Within HSE06+D3, monoclinic SiSSe in #12 (at 3 GPa) is found to have a longest distance from Si to its first shell of neighbours of 2.256 Å and a change in volume of -17.48 %.
Within rVV10, monoclinic Sb3AsO2S4 in #8 is found to have a highest zone-centre vibration of the computed cell of 627.0 cm⁻¹.
orthorhombic VScO2Cl2 in #25 was studied in r²SCAN+D3(BJ), where its volume equals 17.4 Å³ per atom.
monoclinic Ga2K2GeO6 in #12 (at 9 GPa) was studied in PBEsol, where its volume equals 11.8 Å³ per atom.
monoclinic Cd4MgSe3S2 in #5 was studied in PBEsol, where its longitudinal speed of sound in a polycrystal equals 3.936 km/s, its transverse speed of sound in a polycrystal equals 1.814 km/s and its elastic Debye temperature equals 204.8 K.
trigonal AlIn2P2As in #164 was studied in r²SCAN, where its volume equals 19.9 Å³ per atom.
tetragonal AgPt2Sc in #123 was studied in MS-PBEl, where its volume equals 16.7 Å³ per atom.
cubic WTa in #227 was studied in r²SCAN (remark: without LO-TO splitting), where its highest zone-center phonon frequency equals 197 cm⁻¹.